First-principles data

Hf₄Mn in I4/m, no. 87, neutral Cᵢ, 25-atom cell, Hf-rich growth conditions | HSE06 (remark: doubtful: it includes the strain energy of another functional's geometry) | E_f: -1.43 eV
Pd₃Ni in P4/mmm, no. 123, neutral Pd_Ni, 32-atom cell, Pd-rich growth conditions | PBEsol | E_f: 0.26 eV
Y₅Ir₂In₄ in Pbam, no. 55, neutral In_Ir, 44-atom cell, chemical potentials of the pure elements | HSE06 (remark: doubtful: it includes the strain energy of another functional's geometry) | E_f: 1.18 eV
CuIn2Sn2 in C2/c, neutral Sn interstitial, 30-atom cell, from the pure elements | r2SCAN (remark: doubtful: it includes the strain energy of another functional's geometry) | E_f: 1.42 eV